Calculated properties

tetragonal manganese iron phosphide Mn2FeP2 (space group #115) was studied in r2SCAN, where its net magnetization equals 0.81 μ_B/atom.
Within PBEsol, the (112) surface of PrPd5Cu2 (space group I4/mmm) is found to have a work function of 4.28 eV.
Within PBE, LaIrI (space group P-3m1) is found to have a theoretical bandgap of 0.00 eV.
CsBi2CuS4 (space group Cmcm) (element: Cu) was studied in PBEsol, where its PBEsol ω_min over optical phonons at Γ and cell-doubling phonons equals 16 cm⁻¹.
Ba2LaNbO6 (space group C2/m) was studied in HSE06, where its theoretical smallest direct gap equals 4.67 eV.
rhombohedral ordered BiBr1.5Cl1.5 (space group #155) was studied in r2SCAN+rVV10, averaged at 300 K, where its ⟨m_h*⟩ equals 0.42 mₑ.
Rb6Ca5In4Cl20 (space group P1) was studied in HSE06, where its theoretical bandgap equals 4.29 eV.
Within a calculation of effective masses (r2SCAN on HSE06's structure, without spin-orbit coupling), cubic radium lutetium bismuth oxide Ra2LuBiO6 (space group #225) is found to have a ⟨m_h*⟩ of 1.30 mₑ, an electron DOS mass of 0.31 mₑ, an electron effective mass in the lightest direction of 0.32 mₑ, a maximum directional electron effective mass of 0.32 mₑ, an energy separation to the next conduction band at the CBM of 3.50 eV and a density of states effective mass of holes m_dh of 13.01 mₑ.
Ba3Mn2Cd4Sb6 (space group I4/mmm) was studied in r2SCAN+rVV10, where its conduction-band effective mass equals 0.25 mₑ.
Bi2Te3 (space group C2/m) was studied in r2SCAN+D4, where its mass per unit volume equals 7.55 g/cc and its ΔE vs. competing phases equals 67 meV atom⁻¹. Measurements on Bi2Te3 (tetradymite, R-3m) find a density of 7.7 g/cm³.
Within PBEsol with the coupling to phonons, Mo5Re3 (space group Im-3m) is found to have a γ of 38.01 mJ/(mol K²).
Within r2SCAN, hexagonal CaSiB (space group #187) (species: O2) is found to have an energy liberated on incorporation of O2 of 10.59 eV per molecule and an O2 uptake by weight in the first reaction step of 3.0 %.
SrAcO2I (space group Cmcm) was studied in HSE06, where its theoretical smallest direct gap equals 4.36 eV, its mass per unit volume equals 6.04 g/cc and its ΔE vs. competing phases equals -20 meV atom⁻¹.
Within HSE06, K2Zn2AlAs3 (space group P3m1) is found to have a theoretical smallest direct gap of 1.19 eV.
triclinic Sb3AsO6 (space group #2) was studied in r2SCAN+rVV10, where its mass per unit volume equals 5.37 g/cc and its cohesive energy per atom equals 4.25 eV/atom.
orthorhombic mercury molybdenum oxide Hg2MoO4 (space group #63) was studied in r2SCAN, where its conduction-band effective mass equals 0.90 mₑ.